Computed values

Within RPBE on r2SCAN geometries, Ga migration by the vacancy mechanism in NbN in P-6m2 (on N's site, paired with a vacancy of N) (remark: not checked against measurements; activation energies built on it missed their lab check) is found to have a migration barrier within the (001) plane of 3.04 eV, an upper bound on the 3D migration barrier of 5.10 eV and a highest saddle-point energy for solute jumps, relative to the most stable solute–vacancy pair of 1.62 eV.

Within optB86b-vdW on r2SCAN geometries, vacancy-mediated Be diffusion in NbC (columbium carbide) in Fm-3m, #225 (on Nb's site, paired with a vacancy of Nb) (remark: not checked against measurements; activation energies built on it missed their lab check) is found to have a 3D migration barrier of 3.16 eV and a highest saddle-point energy for solute jumps, relative to the most stable solute–vacancy pair of 1.89 eV.

diffusion of the Al self-interstitial along the coincidence interface of IrAl(110) with O-terminated α-quartz SiO2(0001) (matched at 10:6 surface cells, rotated by 0°, SiO2 strained by 1.4% and -0.6%) was studied in PBEsol (remark: the same calculation in r2SCAN missed its lab check; an idealized interface), where its migration activation energy E_a,m parallel to [001] equals 2.41 eV, its migration activation energy E_a,m parallel to [1-10] equals 2.22 eV, its lowest activation energy for migration along the boundary minus that in the bulk equals 1.71 eV and its migration barrier in the easiest direction minus the bulk's, plus the segregation energy equals -8.47 eV.

Ti migration by the vacancy mechanism in HfB2 in P6/mmm (on Hf's site, paired with a vacancy of Hf) was studied in PBEsol on r2SCAN geometries (remark: not checked against measurements; activation energies built on it missed their lab check), where its migration barrier within the (001) plane equals 6.42 eV, its upper bound on the 3D migration barrier equals 9.01 eV and its highest saddle-point energy for solute jumps, relative to the most stable solute–vacancy pair equals 5.80 eV.